DFT results

SrAu2P4 (Fddd), holes
functional: r2SCAN with spin–orbit coupling
remark: The undoped crystal's own electrons and holes change the coefficient by 10 μV/K or more up to 10¹⁸ per cm³ at 300 K, up to 10¹⁹ at 600 K and up to 10²⁰ at 900 K, and the second set's often at heavier doping and lower temperature too. Those values hang on the gap, and on giving electrons and holes the same relaxation time. r2SCAN usually makes a gap too narrow. HSE06 gives these bands a gap of 0.45 eV
900 K Seebeck coefficient when doped to 1e+18 carriers per cubic centimeter: 66 μV K⁻¹
900 K Seebeck coefficient when doped to 1e+19 carriers per cubic centimeter: 90 μV K⁻¹
900 K Seebeck coefficient when doped to 1e+20 carriers per cubic centimeter: 173 μV K⁻¹
900 K Seebeck coefficient when doped to 1e+21 carriers per cubic centimeter: 49 μV K⁻¹

Tl₂PbMo₂O₈ (R3̄m), n-type carriers
functional: r2SCAN with spin–orbit coupling
900 K Seebeck coefficient when doped to 1e+18 carriers per cubic centimeter: -708 μV K⁻¹
900 K Seebeck coefficient when doped to 1e+19 carriers per cubic centimeter: -509 μV K⁻¹
900 K Seebeck coefficient when doped to 1e+20 carriers per cubic centimeter: -311 μV K⁻¹
900 K Seebeck coefficient when doped to 1e+21 carriers per cubic centimeter: -116 μV K⁻¹

Cu₂CdSnTeSe₃ (Cm), n-type carriers
functional: r2SCAN with spin–orbit coupling
remark: The undoped crystal's own electrons and holes change the coefficient by 10 μV/K or more up to 10¹⁸ per cm³ at 300 K, up to 10¹⁹ at 600 K and up to 10¹⁹ at 900 K, and the second set's often at heavier doping and lower temperature too. Those values hang on the gap, and on giving electrons and holes the same relaxation time. r2SCAN usually makes a gap too narrow. HSE06 gives these bands a gap of 0.53 eV
900 K Seebeck coefficient when doped to 1e+18 carriers per cubic centimeter: -74 μV K⁻¹
900 K Seebeck coefficient when doped to 1e+19 carriers per cubic centimeter: -100 μV K⁻¹
900 K Seebeck coefficient when doped to 1e+20 carriers per cubic centimeter: -125 μV K⁻¹

Mg₂SiO₄ (P3̄m1), n-type carriers
functional: r2SCAN with spin–orbit coupling
900 K Seebeck coefficient when doped to 1e+18 carriers per cubic centimeter: -526 μV K⁻¹
900 K Seebeck coefficient when doped to 1e+19 carriers per cubic centimeter: -330 μV K⁻¹
900 K Seebeck coefficient when doped to 1e+20 carriers per cubic centimeter: -150 μV K⁻¹

BaAg₂ZrS₄ (I222), hole carriers
functional: HSE06 with spin–orbit coupling
900 K Seebeck coefficient when doped to 1e+18 carriers per cubic centimeter: 524 μV K⁻¹
900 K Seebeck coefficient when doped to 1e+19 carriers per cubic centimeter: 328 μV K⁻¹
900 K Seebeck coefficient when doped to 1e+20 carriers per cubic centimeter: 149 μV K⁻¹

Rb₃ZnH₅ (I4/mcm), n-type carriers
functional: r2SCAN with spin–orbit coupling
900 K Seebeck coefficient when doped to 1e+18 carriers per cubic centimeter: -704 μV K⁻¹
900 K Seebeck coefficient when doped to 1e+19 carriers per cubic centimeter: -506 μV K⁻¹
900 K Seebeck coefficient when doped to 1e+20 carriers per cubic centimeter: -309 μV K⁻¹
900 K Seebeck coefficient when doped to 1e+21 carriers per cubic centimeter: -130 μV K⁻¹

PbBrCl (Pnma), n-type carriers
functional: HSE06 with spin–orbit coupling
900 K Seebeck coefficient when doped to 1e+18 carriers per cubic centimeter: -783 μV K⁻¹
900 K Seebeck coefficient when doped to 1e+19 carriers per cubic centimeter: -585 μV K⁻¹
900 K Seebeck coefficient when doped to 1e+20 carriers per cubic centimeter: -387 μV K⁻¹
900 K Seebeck coefficient when doped to 1e+21 carriers per cubic centimeter: -192 μV K⁻¹

double perovskite Sr₂ZnWO₆ (P2₁/c), hole carriers
functional: HSE06 with spin–orbit coupling
900 K Seebeck coefficient when doped to 1e+18 carriers per cubic centimeter: 834 μV K⁻¹
900 K Seebeck coefficient when doped to 1e+19 carriers per cubic centimeter: 635 μV K⁻¹
900 K Seebeck coefficient when doped to 1e+20 carriers per cubic centimeter: 437 μV K⁻¹
900 K Seebeck coefficient when doped to 1e+21 carriers per cubic centimeter: 243 μV K⁻¹